{"formula": "monoclinic hafnium oxide", "case": "carbon-tungsten pair (C(O)–W(Hf)), charge +1, spin 1/2, on the O site with 4 Hf at a mean 2.20 Å, about C1 symmetry, nucleus: Hf with 6 O at 2.02 to 2.29 Å and 1 C at 2.33 Å, 2.33 Å from the atom with the most spin", "xc": "PBEsol on HSE06 geometries", "remark": "this charge is never the stable one", "net spin on the atom (in its Voronoi cell) [electrons]": 0.019}